Task: estimate the DFT-r2SCAN result for YAu2Ga [P63/mmc].
Answer: closest Au–Ga contact distance 2.73 Å and closest Y–Au contact distance 3.00 Å

Q: What does r2SCAN+rVV10 give for Gd3BiO4I4 [Amm2]?
A: The closest Gd–O contact distance is 2.27 Å, the closest Bi–O contact distance is 2.30 Å and the closest Gd–I contact distance is 3.33 Å.

Task: estimate the DFT-r2SCAN result for La8Ge5Te [I-4].
Answer: closest La–Ge contact distance 3.05 Å and closest La–Te contact distance 3.24 Å

Q: What does r2SCAN+rVV10 give for C₁₄H₁₈N₃OP [Cmc2₁]?
A: The closest H–N contact distance is 1.02 Å, the closest C–H contact distance is 1.08 Å, the d_NN(C–C) is 1.39 Å, the closest C–N contact distance is 1.40 Å and the closest P–O contact distance is 1.49 Å.

Task: estimate the r2SCAN+rVV10 result for Ag₂HgSI₂ [Cmc2₁].
Answer: closest Hg–S contact distance 2.37 Å, closest Ag–S contact distance 2.55 Å and closest Ag–I contact distance 2.79 Å

Task: estimate the r2SCAN+rVV10 result for Na₃GdI₃Br₃ [R3].
Answer: closest Gd–Br contact distance 2.84 Å, closest Na–Br contact distance 2.98 Å and closest Gd–I contact distance 3.06 Å

Task: estimate the DFT-r2SCAN result for the La-Cu-Sn compound La₂Cu₂Sn₃ [Cmcm].
Answer: d_NN(Cu–Cu) 2.59 Å, closest Cu–Sn contact distance 2.64 Å, closest La–Cu contact distance 3.12 Å and closest La–Sn contact distance 3.26 Å

Task: estimate the r2SCAN+U result for the bismuth iron scandium oxide BiFeSc₂O₆ [R3].
Answer: closest Fe–O contact distance 2.04 Å, closest Sc–O contact distance 2.04 Å and closest Bi–O contact distance 2.29 Å